Simulation summary

## Cd2HgSSe2 (P3m1), (11-20) surface, 6.4 Å film
HSE06 results
calculated Eg: 2.07 eV

## InSbSe (Cm)
PET-OMat-S+D3(BJ) (machine-learned potential) results
bulk modulus K: 20 GPa

## orthorhombic Co₆Hf₂ZrSi₆ (Fmmm, No. 69), Ga_{Si} center (site 2 of 2), 1 in every 18 substituted
r²SCAN+rVV10 results
ΔE_sub: 1.18 eV

## Pd4Pt4In (I4/mmm)
r2SCAN results
ΔEf: -0.25 eV atom⁻¹

## TiSn3SAsSe6 (Cm), close pair
BEEF-vdW results
DOS within ~0.4 eV of EF: 0.304 states/eV per atom

## tetragonal Zr₅Ni₄Al (P4/m, No. 83), Sc_{Zr} center (4-fold site), 1 in every 15 substituted
r²SCAN+rVV10 results
DOS within ~0.4 eV of EF: 0.714 states/eV per atom

## CaGeO₃ perovskite(001) surface (Pnma, No. 62), 5.3 Å thick film
PBEsol results
ionization energy: 5.09 eV

## Ga2SeS (R3m)
r²SCAN+D3(BJ) results
mean atomic volume: 22.9 Å³/atom

## trigonal ordered In₀.₇₅Al₀.₂₅As(112̄0) surface (P3m1, No. 156), 10.5 Å thick film
r²SCAN+rVV10 results
ionization energy: 5.33 eV

## PtCoGe, (010)-oriented film, around 9 Å in thickness, indices relative to the ordered structure's axes, outermost Co exchanged for Ir
optB88-vdW results
E_vac − EF: 5.28 eV

## TaRu2 (I41/amd)
PBEsol results
DOS within ~0.4 eV of EF: 0.922 states/eV per atom

## CdI2-type NiO₂, Cu_{Ni} center, 1 in every 9 substituted
rVV10 results
net μ_spin per cell: 0.923 μ_B
maximum local spin moment: 0.372 μ_B